{"formula": "Ru", "sg": "P63/mmc", "case": "Si-Cl pair (Si on Ru's site and Cl off-centre on a vacant Ru site), 96-site supercell, 3.16 Å apart, on lattice sites 2.65 Å apart, sharing no host neighbours, Cl beside 3 Ru", "xc": "r²SCAN", "remark": "this method missed its lab check on indium's pairs in Cu and Ag; may include binding to the vacancy beside Cl; the interaction reaches far, so further shells and periodic images may matter", "binding energy Eb (positive values indicate an attractive interaction) [eV]": 0.316}
{"formula": "Mo", "sg": "No. 229", "case": "interstitial B paired with interstitial C, 108-site supercell, B–C distance 1.64 Å, 3 shared host neighbors, B coordinated by 6 Mo and C by 6 Mo", "xc": "RPBE on rescaled r2SCAN geometries", "remark": "not checked against measurements; the interaction reaches far, so further shells and periodic images may matter", "binding energy Eb (positive values indicate an attractive interaction) [eV]": -0.129}